Simulation summary

Crystal	Symmetry	System	Functional	Remark	Result	observed
monoclinic scandium oxyfluoride	No. 14	-1% isotropic strain within the (001) plane	GLLB-SC	-	calculated minimum direct band gap 7.854 eV	-
Na5HF4	No. 12	-	HSE	-	calculated minimum direct band gap 6.753 eV	-
Cu6V2S4TeSe3	No. 8	+1% isotropic strain within the (001) plane	HSE	-	calculated minimum direct band gap 1.805 eV	-
MgBe3S3Se	Pmm2	on the lattice of CdBe3S3Se	WC	-	calculated minimum direct band gap 3.175 eV	-
ReO3-type scandium fluoride	-	-3% [110] uniaxial strain, lateral dimensions fixed	LDA	-	calculated minimum direct band gap 7.008 eV	-
Ga2AlB2As5	No. 8	-	TPSS	-	calculated minimum direct band gap 0.565 eV	-
LiRuO3	No. 148	-	GGA-PBEsol	doubtful: the gap is so narrow that the bands may be crossed or inverted	calculated minimum direct band gap 0.075 eV	-
Ge2HfSiO8	No. 47	at the lattice parameters of Ge2TiSiO8	DD-r²SCANH	-	calculated minimum direct band gap 4.763 eV	-
Cs2SrSnGeS4	No. 8	-	HSE	-	calculated minimum direct band gap 1.795 eV	-
C8H18N2O4	C2/m	-	r²SCAN+D3(BJ)-ATM	-	calculated minimum direct band gap 5.612 eV	-
PbHfS3	R-3	-	LDA	-	calculated minimum direct band gap 1.705 eV	-
Mg2AuGaSe4	No. 121	-	HLE17	-	calculated minimum direct band gap 1.647 eV	-
SnGeO4	Cmmm	-1.2% biaxial strain in the (100) plane	HSE	-	calculated minimum direct band gap 3.149 eV	-
HP-bismuth oxide	-	-	r²SCAN+rVV10	-	calculated minimum direct band gap 2.003 eV	Bi2O3 (β, tetragonal, P-421c): band gap = 2.58 eV
Pb4ZnS5	No. 166	-	HSE	-	calculated minimum direct band gap 0.893 eV	-
Ga2Al2NAs3	No. 115	+1.5% isotropic strain within the (001) plane	HSE	-	calculated minimum direct band gap 1.299 eV; median optical transition energy 5.207 eV	-
ZnN2O6	No. 205	uniaxial [110] strain of -0.8%	HSE06@PBE	-	calculated minimum direct band gap 5.577 eV	-
C10H14O4Pt	No. 2	-	optB88-vdW	-	calculated minimum direct band gap 2.424 eV	-
CsRbNaYCl6	No. 216	-1.6% isotropic strain within the (001) plane	HSE	-	calculated minimum direct band gap 6.520 eV	-
sulfur	No. 20	-	QSGW	-	calculated minimum direct band gap 3.403 eV	-
Sn2SBr2	No. 166	-	r²SCAN+rVV10	-	calculated minimum direct band gap 0.920 eV	-
C2F6Se	P21/m	at 1.5 GPa	LDA	-	calculated minimum direct band gap 2.830 eV	-
Li2NaTaSe2S2	No. 42	-	r²SCAN0	-	calculated minimum direct band gap 4.426 eV	-
C4Cl3CoO4Ge	R3	on the lattice of C4Cl3CoO4Sn	r²SCAN+D3(BJ)	-	calculated minimum direct band gap 3.340 eV	-
Ba4SbTe2I	No. 139	-	LDA	-	calculated minimum direct band gap 0.383 eV	-
HP2-SiS2	P21/c	-	GGA-PBEsol	-	calculated minimum direct band gap 2.612 eV	-
MgHgZn2TeSe3	Cm	+3% biaxial strain in the (001) plane	HSE12s	-	calculated minimum direct band gap 1.796 eV	-
C17H10N5O8S4	P-1	-	rMS-RPBEl	-	calculated minimum direct band gap 0.789 eV	-
InScCl6	C2	-	HSE06+D3	-	calculated minimum direct band gap 4.966 eV; polycrystalline shear modulus in the Voigt-Reuss-Hill approximation 6.37 GPa; VRH-averaged elastic modulus E 16.47 GPa; νH 0.293	-
Sr2GeS3	No. 15	-	SOGGA	-	calculated minimum direct band gap 2.399 eV	-
LaBiCu2O4	No. 164	-	DSH	-	calculated minimum direct band gap 3.991 eV	-
Mg2SnCdSe4	No. 12	-	AK13	-	calculated minimum direct band gap 2.196 eV	-